DFT results

## UFeS3 [No. 63], uniaxial strain ∥ [001]: +0.8%
PBEsol results
length of lattice vector a: 3.624 Å
lattice parameter b: 10.29 Å
c-axis length: 8.501 Å
mass density: 8.172 g/cm^3
average nearest-neighbor distance ⟨dNN⟩: 2.368 Å
shortest bond length from Fe to its first coordination sphere: 2.266 Å

## Al4Si2SeS [No. 39]
HSE06 results
mass density: 2.536 g/cm^3
average nearest-neighbor distance ⟨dNN⟩: 2.395 Å
length of lattice vector a: 7.984 Å
lattice parameter b: 8.012 Å
c-axis length: 11.27 Å